Simulation summary

- cubic MgZrPdZn [F-43m, cubic]: r2SCAN+SOC ΔH_f -0.51 eV atom⁻¹